First-principles data

| Formula | Symmetry | System | Method | Mean outward shift of the defect site's first shell of neighbours [Å] | Largest shift of a host atom [Å] |
|---|---|---|---|---|---|
| ZrTiNbN₃ | Imm2, #44 | neutral Nb antisite on the Zr site (NbZr), calculated in a cell of 30 atoms | r²SCAN | 0.021 | 0.142 |